{"formula": "IrCu₂Al₄", "sg": "Cmmm, orthorhombic", "xc": "DFT-HSE06", "ΔEf [eV per atom]": -0.55}
{"formula": "TaMo₂S₃Se₃", "sg": "Cm, monoclinic", "case": "neutral selenium vacancy (site 2 of 3), 27-site supercell", "xc": "r2SCAN+D3(BJ)", "mean outward relaxation of the nearest neighbours around the defect [angstrom]": -0.026, "maximum atomic displacement in the host lattice [angstrom]": 0.084}